DFT results

| crystal | symmetry | system | method | peak thermoelectric power factor per relaxation time at 300 K [×10¹⁰ W/(m K² s)] | peak thermoelectric power factor per relaxation time at 600 K [×10¹⁰ W/(m K² s)] | peak thermoelectric power factor per relaxation time at 900 K [×10¹⁰ W/(m K² s)] |
|---|---|---|---|---|---|---|
| Rb2OHBr | P2_1/m | conduction-band electrons | r²SCAN with spin–orbit coupling | 2.6 | 7.3 | 13 |
| monoclinic BiBaO3 | C2/m | conduction-band electrons | HSE06 with spin–orbit coupling | 5.9 | 20 | 39 |